DFT results

With r²SCAN+rVV10, we obtain for IrTe3 (No. 14) a cell volume per atom of 25.5 Å^3/atom. With r²SCAN+U, we obtain for the (110) surface of Fe2WO6 (P42/mnm) an ionisation energy of 7.89 eV. Calculations on a (001)-oriented surface of Zr5N4 (No. 87) with DFT (r2SCAN) yield a surface energy γ of 1.55 J m⁻². With linear response in r²SCAN, we obtain for In2AlS4 (Fd-3m) (spin-orbit: if heavy) a λ of 0.39. With DFT (r2SCAN), we obtain for TiBeSi (No. 62) a cell volume per atom of 12.3 Å^3/atom. With DFT (r2SCAN), we obtain for Bi2Se2S (R-3m) a formation enthalpy of -0.43 eV/atom. Calculations on Bi6Mo2TeO18 (No. 1) with DFT (r2SCAN) yield a cell volume per atom of 13.7 Å^3/atom. Calculations on ZrMo2N4 (No. 9) with DFT (r2SCAN) yield a density ρ of 7.06 g/cm3, an energy relative to competing phases of -118 meV atom⁻¹ and a cohesive energy of the solid of 6.25 eV/atom. With Meep, on r²SCAN, we obtain for Sm3InS (No. 62) a wire-grid polarisation extinction ratio for 365 nm light of 18.1 dB and a TM transmittance of the wire-grid polarizer at 365 nm of 65 %. With Boltzmann equation in r²SCAN, we obtain for Zn3Be11S13 (No. 1) (temperature: 300) a directionally averaged lattice thermal conductivity κL at 300 K from the r2SCAN phonon BTE of 17.57 W/mK, a r2SCAN average phonon linewidth-to-frequency ratio at 300 K of 0.7 % and a relative coherence contribution to the lattice thermal conductivity at 300 K (BTE, r2SCAN) of 2.78 %. With r²SCAN+rVV10, from the optical spectrum, we obtain for AlTiN2 (R-3m) a conduction-electron plasma energy of 5.28 eV. Calculations on Ba2Hg3S2 (P4/nmm) with DFT (r2SCAN) yield a transport spin polarization (negative if minority spins dominate) of 0.00 %, a minimum plasma energy ħω_p over all directions of 0.26 eV, a maximum plasma frequency over all directions of 2.47 eV, a product of bulk resistivity and electron mean free path of 86.7 10⁻¹⁶ Ω m², a product of bulk resistivity and mean free path along the most favourable axis of 58.5 10⁻¹⁶ Ω m² and a root mean square Fermi velocity of 6.88 10⁵ m/s. With Boltzmann equation in PET-MAD, on a structure that the potential relaxed and DFT didn't, we obtain for HgBe3Te4 (P-4m2) (temperature: 300) a directionally averaged lattice contribution to the thermal conductivity at 300 K (MLFF + BTE) of 4.68 W/mK, a phonon thermal conductivity in the direction of highest conductivity at 300 K from Boltzmann transport calculations with an ML potential of 5.97 W/mK, a lowest principal lattice thermal conductivity (LTC) at 300 K from a phonon BTE calculation with a machine learning potential (MLP) of 2.08 W/mK, a ratio of κL along the most conductive direction to that along the least conductive at 300 K (Boltzmann transport, ML interatomic potential) of 2.87, a directionally averaged lattice thermal conductivity κL of the isotopically pure crystal at 300 K from the phonon BTE with an ML potential of 4.89 W/mK and a MLIP-BTE average phonon linewidth normalized by frequency at 300 K of 1.31 %. Calculations on schiavinatoite (NbBO4) (temperature: 300, mass of: Nb, mass: 180.9) with Boltzmann equation in r²SCAN, with Nb's mass set to 180.9 yield a relative coherence contribution to the lattice thermal conductivity at 300 K (BTE, r2SCAN, one element's mass changed) of 1.09 %, a four-phonon scattering fraction for heat-carrying modes at 300 K from the Boltzmann transport equation with r2SCAN and an altered atomic mass for one element of 2.6 %, a phonon MFP at 50% κL accumulation at 300 K from the r2SCAN BTE with the atomic mass of one element modified of 146.9 nm, a r2SCAN phonon thermal conductivity in the a direction at 300 K from Boltzmann transport theory with one element's mass artificially altered of 34.32 W/mK, a phonon thermal conductivity along the b axis at T = 300 K from r²SCAN Boltzmann transport calculations with the mass of one atomic species modified of 34.32 W/mK and a phonon thermal conductivity in the c direction at 300 K from the BTE with r2SCAN force constants and one element assigned a different mass of 43.15 W/mK. Calculations on NaAl(CN2)2 (No. 62) with r²SCAN+rVV10 yield a G of 22 GPa and an elastic modulus (E) of 57 GPa. With DFT (r2SCAN), we obtain for RaZrO3 (No. 221) a cell volume per atom of 15.3 Å^3/atom.